{"formula": "MgTi₂Cu₃", "sg": "#123", "case": "lattice parameters set to MgTi₂Pd₃ values", "xc": "LDA", "density of states N(E) averaged over approximately EF ± 0.2 eV [states/eV per atom]": 1.160, "maximum local spin moment [Bohr magnetons]": 0.000}